According to vdW-DF3-opt1, AsMg₂PSr (P3m1, trigonal) has a lowest optical-branch frequency at the BZ center (negative for an imaginary mode) of 115.9 1/cm.
At the HSE level, ordered Mg₀.₈Zn₀.₂Se (R3m, rhombohedral) shows a lowest optical-branch frequency at the BZ center (negative for an imaginary mode) of 34.30 1/cm.
At the SevenNet-0 (machine-learned potential) level, AuPt₂Zn (Pmm2, orthorhombic) shows a lowest optical-branch frequency at the BZ center (negative for an imaginary mode) of 45.56 1/cm.
At the r²SCAN level, Cs2K2Mg4SbAs3 (I4mm) (+1.5% biaxial strain in the (001) plane, other dimensions held) shows a lowest optical-branch frequency at the BZ center (negative for an imaginary mode) of 48.23 1/cm.
At the HSE level, Cu2CdGeS2Se2 (Fmm2) (-1.2% biaxial strain in the (001) plane) shows a lowest optical-branch frequency at the BZ center (negative for an imaginary mode) of 54.91 1/cm.
According to r²SCAN, ordered Al₀.₂₅Ga₀.₇₅P (P3m1, trigonal) (+1.8% shear, axes [0001] and [1-100]) has a lowest optical-branch frequency at the BZ center (negative for an imaginary mode) of 67.33 1/cm.
At the rev-vdW-DF2 level, orthorhombic S₂Si (Ibam, orthorhombic) (uniaxially strained by -0.5% along [100]) shows a lowest optical-branch frequency at the BZ center (negative for an imaginary mode) of 85.62 1/cm.
According to r²SCAN, Hg₃MgS₃Te (Pmn2₁, orthorhombic) has a lowest optical-branch frequency at the BZ center (negative for an imaginary mode) of 18.37 1/cm.
According to HSE, Ag₃P (Pmmn, orthorhombic) has a lowest optical-branch frequency at the BZ center (negative for an imaginary mode) of -69.29 1/cm.
According to r²SCAN, SSe₂Sn₄Te (Cmmm, orthorhombic) has a lowest optical-branch frequency at the BZ center (negative for an imaginary mode) of -60.34 1/cm.
According to MACE-MPA-0 (machine-learned potential), Nb₅V (Cmmm, orthorhombic) (under an applied pressure of 7.5 GPa) has a lowest optical-branch frequency at the BZ center (negative for an imaginary mode) of 120.5 1/cm.
At the r²SCAN level, L12 MnPt₃ (Pm-3m, cubic) (+2% biaxial strain in (111), no Poisson relaxation) shows a lowest optical-branch frequency at the BZ center (negative for an imaginary mode) of 105.9 1/cm.
According to GGA-PBEsol, CdPb₄S₅ (Immm, orthorhombic) has a lowest optical-branch frequency at the BZ center (negative for an imaginary mode) of -39.88 1/cm.
According to GGA-PBEsol, rock-salt CdS (Fm-3m) (-1% biaxial strain in the (110) plane) has a lowest optical-branch frequency at the BZ center (negative for an imaginary mode) of 140.5 1/cm.
At the GGA-PBEsol level, BaCaSn (P4/nmm) shows a lowest optical-branch frequency at the BZ center (negative for an imaginary mode) of 52.99 1/cm.
At the HSE level, Ge₂La₂NbTi (P-4m2, tetragonal) (+2% biaxial strain in (001), no Poisson relaxation) shows a lowest optical-branch frequency at the BZ center (negative for an imaginary mode) of 78.86 1/cm.